DFT results

monoclinic MgInSn (P2/m) | DFT-r2SCAN | computed VBM–CBM gap: 0.00 eV
tetragonal Au₄Al₃ (I4/mmm) | DFT-r2SCAN | computed band gap with SOC: 0.00 eV